Simulation summary

| Compound | Case | Functional | Remark | Result |
|---|---|---|---|---|
| hydroxylated anatase TiO2(001), with 4.7 terminal OH per nm² | Si atom (in SiH3; bonded to 3 H, and to O of the surface) of the adsorbed product of the step O-H* + SiH3(NiPr2) → O-SiH3* + HNiPr2, coverage 0.78 per nm² | HSE06 ΔSCF on r2SCAN+rVV10 geometries | not checked against measurements; the real surface's full reconstruction is left out; the product may have lower forms | Si 2p3/2 BE shift from the gas-phase SiH₃(NiPr₂) value for Si with bonds to 3 H and N 0.28 eV |
| hydroxylated monoclinic HfO₂(1̄11) surface (2.3 terminal OH/nm², 2.3 bridging OH/nm²) | Si atom (bonded to O and 3 C) of intact adsorbed SiMe3(OH), surface concentration Γ = 0.76 nm⁻² | PBEsol ΔSCF on r2SCAN+rVV10 geometries | not checked against measurements | core-level Si 2p3/2 binding-energy shift (relative to Si bonded to O and 3 C in gaseous SiMe3(OH)) -0.33 eV |
| bare Ir(111) | Si atom (bonded to 3 H, and to Ir of the surface) of intact adsorbed SiH3, coverage 0.98 per nm² | RPBE ΔSCF on r2SCAN+rVV10 geometries | not checked against measurements; at best metastable, as a reacted form is lower | Si 2p3/2 BE shift from Si with 4 bonded H neighbors in SiH₄ vapor (WF of the adsorbate-free surface added) -2.85 eV |